DFT results

formula & space group & method & remark & energy relative to the I4/mmm phase [meV per atom] \\
\hline
Cu3Pd & P6_3/mmc, no. 194 & BEEF-vdW & doubtful: it includes the strain energy of another functional's geometry & -0.97 \\
TiAl3 & P63/mmc & N12-SX & doubtful: it includes the strain energy of another functional's geometry & 82.34 \\
AuPd2 & C2/c, no. 15 & HSE06 hybrid DFT & doubtful: it includes the strain energy of another functional's geometry & 27.04 \\
Ir3Ru & Cmmm, no. 65 & PET-OMAD-S (machine-learned potential) & - & 7.56 \\